Formula  Case  Method  Remark  Ground-state IAO charge of O [e]
all-amorphous HfO₂-on-InGa₃Zn₂O₈ stack  O atom (bonded to 1 H at 0.96 Å, 1 Zn at 1.99 Å, 1 In at 2.17 Å and 1 Hf at 2.36 Å; bonded to the added H; 0.1 Å into the amorphous InGa3Zn2O8 from the interface) at a Ga vacancy with added 2 H (charge +2; spin moment 1 μB; 2.3 Å into the amorphous InGa3Zn2O8 from the interface) in a stack  HSE  one small model of the interface; includes a wider rearrangement of the stack; an unsure alignment; atoms move off their sites; the passivant doesn't stay bonded at the defect  -0.87
amorphous HfO2 on amorphous InGaZn4O7  O atom (bonded to 1 H at 0.98 Å, 1 Ga at 1.87 Å, 1 Zn at 2.22 Å and 1 In at 2.30 Å; bonded to the added H; 2.3 Å into the amorphous InGaZn4O7 from the interface) at a Zn vacancy with added H (charge +2; spin moment 1 μB; 2.5 Å into the amorphous InGaZn4O7 from the interface) in a stack  HSE  one small model of the interface; includes a wider rearrangement of the stack; atoms move off their sites; the passivant doesn't stay bonded at the defect  -0.81
all-amorphous Al₂O₃-on-SiO₂ stack  O atom (bonded to 2 Si at 1.73 to 1.77 Å and 1 Al at 1.81 Å; 3.3 Å from the defect's centre; 1.4 Å into the amorphous SiO2 from the interface) at an O vacancy with added H (charge +3; 0.6 Å into the amorphous Al2O3 from the interface) in a stack  HSE  one small model of the interface; includes a wider rearrangement of the stack; atoms move off their sites; the passivant doesn't stay bonded at the defect  -0.88
SiO₂-covered Si₃N₄  O atom (bonded to 2 Si at 1.60 to 1.61 Å with an angle of 130°; 5.0 Å from the defect's centre; 1.5 Å into the amorphous SiO2 from the interface) at an O vacancy (charge 0; 5.1 Å into the amorphous SiO2 from the interface) in a stack  HSE  one small model of the interface  -0.91